DFT results

compound; space group; case; method; remark; result
4H-SiC; -; sulfur substituting for silicon, 4H polytype, charge -1, spin 1/2, on the quasi-cubic site of Si, about Cs symmetry, nucleus: Si with 4 C at 1.88 to 1.89 Å, 1.88 Å from the atom with the most spin, mean of 2 alike; hybrid DFT (HSE06); -; "site spin magnetisation (Voronoi-cell integration) 0.017 electrons; s-orbital spin population in the atom's PAW sphere -0.001 electrons; integrated d spin density inside the atomic PAW sphere 0.005 electrons"
monoclinic HfO2; #14; indium substituting for hafnium next to scandium substituting for hafnium, charge -1, spin 1/2, about C1 symmetry, nucleus: Sc with 7 O at 2.09 to 2.26 Å, part of the defect, 2.1 Å from the atom with the most spin; r2SCAN on HSE06 geometries; a lower, rearranged state exists; site spin magnetisation (Voronoi-cell integration) -0.014 electrons